Computed values

r²SCAN predicts that zinc-blende SnGe has an isotropic Poisson ratio (VRH) of 0.229, a vL (polycrystal) of 4.315 km/s, a polycrystalline transverse sound velocity of 2.558 km/s and a ΘD (elastic) of 275.2 K. GGA-PBE gives Ta3Sb in Pm-3n an isotropic Poisson ratio (VRH) of 0.307, a vL (polycrystal) of 4.493 km/s, a polycrystalline transverse sound velocity of 2.371 km/s and a ΘD (elastic) of 297.8 K.